Calculated properties

Ba₄Hg₃ [I4̄3d] | a learned potential, quasi-harmonic to first order, on a structure that the potential relaxed and DFT didn't | orientationally averaged coefficient of linear thermal expansion α at room temperature from a machine-learned interatomic potential: 23.1 10⁻⁶/K | Grüneisen parameter γ at room temperature (MLIP): 1.32 | MLIP-predicted isochoric thermal pressure coefficient at room temperature: 1.38 MPa/K | lattice thermal expansion coefficient (1/a)(da/dT) at room temperature with an ML potential: 23.1 10⁻⁶/K | b-axis CTE at room temperature (ML potential): 23.1 10⁻⁶/K | coefficient of linear thermal expansion parallel to c at room temperature (machine learning force field): 23.1 10⁻⁶/K
SrCu [P6₃/mmc] | r2SCAN+rVV10 | free-carrier plasma frequency along the direction where it is highest: 4.11 eV | ħω_p,max − ħω_p,min: 0.28 eV